A neutral Zr-on-Ni antisite in ScZrNi2 in Fm-3m (32-atom cell) was studied in mBEEF, where its density of states within about 0.4 eV of the Fermi level equals 0.913 states/eV per atom.